Q: What does r²SCAN+U give for O4 Ti1 V2 (No. 227)?
A: The calculated band gap is 1.32 eV.

Q: What does r2SCAN give for Mo1 Ti1 (No. 65)?
A: The energy of formation is -0.06 eV/atom.